{"formula": "ZnAl3", "sg": "C2/m", "case": "(010) surface, 4.2 Å film", "xc": "DFT-LDA", "DOS near EF (about ±0.2 eV) [states/eV per atom]": 0.423}
{"formula": "TbScGe", "case": "(001) film, about 8 Å thick, with Lu for the outermost Tb", "xc": "HSE12", "DOS near EF (about ±0.2 eV) [states/eV per atom]": 0.901}
{"formula": "Ag2Ti", "sg": "P6/mmm", "case": "(10-11) slab, 8.9 Å film", "xc": "HISS", "DOS near EF (about ±0.2 eV) [states/eV per atom]": 0.595}
{"formula": "ZrCr2S4", "sg": "C2/m", "xc": "HSE", "DOS near EF (about ±0.2 eV) [states/eV per atom]": 0.257, "spin polarisation of the electronic states near the Fermi level [%]": 35.11, "maximum spin magnetic moment on a single atom [Bohr magnetons]": 3.001}
{"formula": "AlNiHf4", "sg": "P4/mcc", "case": "(101) slab, 6.1 Å film", "xc": "SOGGA", "DOS near EF (about ±0.2 eV) [states/eV per atom]": 1.223}
{"formula": "Co3FeSc4", "case": "(100) film, about 9 Å thick ({110} on the underlying cubic axes), with Ni for the outermost Co", "xc": "r²SCAN", "DOS near EF (about ±0.2 eV) [states/eV per atom]": 0.683, "spin polarisation of the electronic states near the Fermi level [%]": -32.63, "maximum spin magnetic moment on a single atom [Bohr magnetons]": 2.428}
{"formula": "Y3GeTe2", "sg": "P-3m1", "case": "(10-10) slab, 11.0 Å film", "xc": "GGA-PBEsol", "DOS near EF (about ±0.2 eV) [states/eV per atom]": 0.394}
{"formula": "Sc5S2", "sg": "C2/c", "case": "(001) slab, 12.4 Å film", "xc": "HISS", "DOS near EF (about ±0.2 eV) [states/eV per atom]": 0.692}